Q: What does optB88-vdW//r²SCAN+rVV10 give for the reaction Ru(tmm)(CO)3 → Ru(tmm)(CO)2* + CO (Ru(tmm)(CO)3 = tricarbonyl(trimethylenemethane)ruthenium) at a full inhibitor layer of butanethiol (bound by BuSH + F* → C4H9S* + HF; 4.2 per nm²) on amorphous HfO2 slab terminated by 6.7 F per nm² (simulation cell cross-section 1.19 nm²) (remark: not checked against measurements; a surface atom is drawn up, over an unknown barrier; one patch of a glass that a learned potential made; the slab has a lower form)?
A: The ΔE_r for forming the adsorbed products from the non-interacting reactants is 2.14 eV and the reaction energy from the separated reactants to the separated products is 2.16 eV.